Compound; Symmetry; Method; Result
BaMg3Ag; P21/m; r2SCAN; "shortest Mg–Ag distance 2.90 Å; shortest Ba–Ag distance 3.27 Å"
calcium bismuth osmium oxide CaBi₂OsO₈; P2/m; r2SCAN; "shortest Os–O distance 1.81 Å; shortest Bi–O distance 2.15 Å; shortest Ca–O distance 2.32 Å"
calcium gallium nitride Ca₂GaN; Cmcm; r2SCAN; "shortest Ca–N distance 2.37 Å; minimum Ga–Ga interatomic distance 2.67 Å"
NaTl3Cr2O8; P-3m1; r2SCAN; "shortest Cr–O distance 1.63 Å; shortest Na–O distance 2.44 Å; shortest Tl–O distance 2.56 Å"